First-principles data

Formula, System, Functional, Remark, Result
Bi at the Σ9 (221)[1-10] symmetric tilt grain boundary in fcc Au, one solute atom per 0.77 nm², PBEsol, only its sign in r2SCAN was checked against measurements, "solute-induced change in the work of separation per solute atom in the Rice-Wang model, solute staying where cleavage leaves it (negative = embrittling) -0.47 eV"
reaction Ti(N(CH3)2)2Cl* → Ti(N(CH3)2)2* + Cl* on Si-terminated C54-TiSi2(111), -, harmonic transition-state theory on rev-vdW-DF2, this method missed its lab check on barriers, "log₁₀ of the forward rate constant k_f (s⁻¹) at 200 °C 6.6; log₁₀ of the forward rate constant k_f (s⁻¹) at 300 °C 7.7; log₁₀ of the forward rate constant k_f (s⁻¹) at 400 °C 8.6; log10 k_b (s⁻¹ per site, unit coverages) at 300 °C 11.2"